the aqueous oxidation of the Si-Si bond of SiF3-SiH3 (a cluster model of silicon) by H2O2 with HCl, 3 further explicit waters, etchant at 1 mol/L, its parts already together, multistep oxidation by r2SCAN-D4/SMD//B3LYP-D4 (remark: this method missed its lab check; in ωB97M-V/SMD it lies below a neighboring minimum, so is no barrier from that side) → Gibbs free energy of the first transition state (Si-O bond formation and H transfer) relative to the separated reactants at 25 °C 34.6 kJ/mol